DFT (r2SCAN) gives Cu on the Co site at the CSL interface between Si-terminated CoSi2(111) and Si-terminated 3C-SiC(111) (ground-state solute site, one solute per 1.10 nm² of interface, lattice-matched at 9:13 surface cells with a 13.9° twist, SiC strained by 1.5% and 1.5%) (remark: an idealized interface, with no sites tried inside the SiC) a minimum Cu-Si distance from the solute of 2.30 angstrom, an atoms-in-molecules (AIM) charge of the Cu solute atom of -0.70 e and a V_Vor(Cu solute) of 12.6 Å^3.

DFT (r2SCAN) gives Cu replacing Si at the CoSi2(111)/w-AlN(000-1) coincidence interface (Si-terminated CoSi2, N-terminated AlN) (ground-state solute site, one solute per 1.10 nm² of interface, lattice-matched at 9:13 surface cells with a 13.9° twist, AlN strained by 0.7% and 0.7%) (remark: an idealized interface, with no sites tried inside the AlN) a minimum Cu-Si distance from the solute of 2.32 angstrom, a minimum Cu-N distance from the solute of 2.35 angstrom, a minimum Cu-Co distance from the solute of 2.51 angstrom, a minimum Cu-Al distance from the solute of 2.76 angstrom, an atoms-in-molecules (AIM) charge of the Cu solute atom of 0.10 e and a m_Hirshfeld of the Cu solute of 0.00 μ_B.